Simulation summary

Formula & Symmetry & Case & Theory & Remark & Result \\
\hline
IrRh$_3$Cu$_3$ & P6$_3$/m, hexagonal & neutral Cu vacancy (V$_{Cu}$), 28-site supercell & r2SCAN meta-GGA & - & mean radial displacement of the defect's first coordination shell (positive outward) -0.020 Å; max. displacement of host atoms 0.041 Å \\
Ge$_5$Se$_2$Te$_3$ & Cm, monoclinic & neutral Ge vacancy (V$_{Ge}$) (site 5 of 5), 30-site supercell & r2SCAN meta-GGA & - & mean radial displacement of the defect's first coordination shell (positive outward) 0.073 Å; max. displacement of host atoms 0.213 Å \\
PdAu$_3$Cu$_3$Sn$_5$ & Cm, monoclinic & neutral Sn vacancy (V$_{Sn}$) (site 1 of 5), 36-site supercell & r2SCAN meta-GGA & doubtful: a label or description may not fit the structure that was computed & mean radial displacement of the defect's first coordination shell (positive outward) -0.423 Å \\
MgPb2SnS4 & P-1 & neutral Pb vacancy, 32-atom cell & r2SCAN meta-GGA & - & mean radial displacement of the defect's first coordination shell (positive outward) 0.067 Å; max. displacement of host atoms 0.386 Å \\
TaOCl$_2$Br & C2/m, monoclinic & neutral Br vacancy (V$_{Br}$), 30-site supercell & r2SCAN+D3(BJ) & - & mean radial displacement of the defect's first coordination shell (positive outward) 0.612 Å; max. displacement of host atoms 0.646 Å \\
Mg$_3$Y$_3$PdAuCu & P3, trigonal & neutral Y-on-Mg antisite (Y$_{Mg}$), 27-site supercell & r2SCAN meta-GGA & - & mean radial displacement of the defect's first coordination shell (positive outward) 0.074 Å; max. displacement of host atoms 0.177 Å \\
CaHg$_2$ & P6/mmm, hexagonal & neutral Ca vacancy (V$_{Ca}$), 36-site supercell & r2SCAN meta-GGA & - & mean radial displacement of the defect's first coordination shell (positive outward) -0.045 Å; max. displacement of host atoms 0.121 Å \\
Sr$_2$Pt$_3$AgSn$_4$ & P$\bar{4}$m2, tetragonal & neutral Sn vacancy (V$_{Sn}$) (site 3 of 3), 30-site supercell & r2SCAN meta-GGA & - & mean radial displacement of the defect's first coordination shell (positive outward) -0.259 Å; max. displacement of host atoms 0.933 Å \\